{"compound": "Eu(OH)At", "space_group": "Pnma", "method": "r²SCAN", "electron effective mass m* [m_e]": 0.25}
{"compound": "monoclinic NaYZrS4", "space_group": "P2/m, monoclinic", "method": "r²SCAN", "electron effective mass m* [m_e]": 0.72}
{"compound": "monoclinic CaCdCl4", "space_group": "P2/m, monoclinic", "method": "r²SCAN+rVV10", "electron effective mass m* [m_e]": 0.50}
{"compound": "rhombohedral Pu4ZrO10", "space_group": "R-3m, rhombohedral", "method": "r²SCAN", "electron effective mass m* [m_e]": 6.00}
{"compound": "delafossite CuRhO2", "method": "r²SCAN", "electron effective mass m* [m_e]": 0.59}
{"compound": "monoclinic CaGa4O7", "space_group": "C2/c, monoclinic", "method": "r²SCAN", "electron effective mass m* [m_e]": 0.38}
{"compound": "cubic Sr4Bi6O19", "space_group": "I23, cubic", "method": "r²SCAN", "electron effective mass m* [m_e]": 0.40}
{"compound": "CaFeAmO4", "space_group": "Cmc21", "method": "r²SCAN+U", "electron effective mass m* [m_e]": 7.40}